Calculations on a surface Ge atom (bonded to 3 Ge, and to In of the adsorbate; 0.3 Å below the adsorbate-free surface's top heavy atom; one of 2 alike) beside the adsorbed product of the step InMe2* → InMe* + Me* (earlier: InMe3 dissociates at its bond to Me) on clean Ge(100)-p(2×2) with buckled dimers (at a coverage of 0.78/nm²) with r²SCAN on r²SCAN+rVV10 geometries (remark: the product may have lower forms) yield a Bader atomic charge q(Ge) in the electronic ground state of -0.17 e and a QTAIM charge of Ge in the presence of the core hole, including the hole's charge of -0.47 e.